With PBE0-D3(BJ), we obtain for the gas-phase reaction Y(OEt)3 → Y(OEt)2 + OEt (remark: not checked against measurements) a bond dissociation enthalpy at 298 K of 430.7 kJ/mol and a reaction entropy at 298 K and 1 bar of 159 J/(mol K).
With HSE06, we obtain for an interstitial O2 molecule in amorphous InGaZnO4 (at a site beside a void where it rests at charge 0 as a triplet O2 molecule, with O bonded to no metal, and O bonded to no metal, Fermi level at the conduction band minimum, against O2 gas) (remark: a learned potential made the glass; not checked against measurements, and a related check on crystals missed; without dispersion; one site in one model; includes a lasting rearrangement of the glass) a formation energy (charge 0) of 1.22 eV.
With ωB97M-V/SMD//B3LYP-D4, we obtain for the aqueous cleavage of the Si-O bond of Si(OSiH3)(OH)2-OH (a cluster model of SiO2) by HF with H3O⁺ (3 further explicit waters, etchant at 1 mol/L, its parts already together, associative path) (remark: this method missed its lab check) a gas-phase electronic part of the Gibbs energy barrier at 25 °C of -37.4 kJ/mol, a continuum solvation part of the Gibbs energy barrier at 25 °C of 26.9 kJ/mol, a zero-point part of the Gibbs energy barrier at 25 °C of 16.0 kJ/mol, a thermal enthalpy part of the Gibbs energy barrier at 25 °C of -3.4 kJ/mol and an entropic (-TΔS) part of the Gibbs energy barrier at 25 °C of 61.6 kJ/mol.
With HSE06 on r²SCAN geometries, we obtain for an O atom (neighbours Zn at 1.94 Å (which has 4 O), Ga at 1.96 Å (5 O), Ga at 2.06 Å (4 O), Zn at 2.16 Å (4 O); 3.0 Å from the defect) at an O vacancy holding two H (charge +1; as one H on metal and a hydroxyl; the missing O was bonded to 3 Ga; nearest metals Ga at 1.8 Å, Ga at 1.9 Å, Ga at 2.3 Å, Zn at 2.8 Å and Ga at 3.0 Å) in amorphous Ga-Zn mixed oxide with a molar Ga-to-Zn ratio of 5:1 (remark: a learned potential made the glass; this form is never the stable one in HSE06) a net s spin on the atom (in its PAW sphere) of 0.010 electrons and a net p spin on the atom (in its PAW sphere) of 0.065 electrons.